Simulation summary

1. Ca2AlN4 (I4/mmm), at the lattice parameters of Ca2AlO4: rMS-RPBEl density of electronic states g(E) within roughly 0.2 eV on either side of the Fermi level 0.776 states/eV per atom
2. Pt3S (Cmcm): MACE-MPA-0 (machine-learned potential) (remark: doubtful: it relaxed to a cell whose proportions differ from the given one's by over 8%) cell volume per atom 16.5 Å³/atom
3. double perovskite tricalcium tungstate, (100) biaxial strain, ε∥ = +2.4%, ε⊥ = 0: HSE06 hybrid DFT lowest ω_opt(Γ) (< 0 if imaginary) 56.08 1/cm
4. Fe2PtPd (P4/mmm), +0.8% (001) biaxial strain: HISS (remark: doubtful: it relaxed to a cell whose proportions differ from the given one's by over 8%) magnetic moment per atom 1.88 μ_B/atom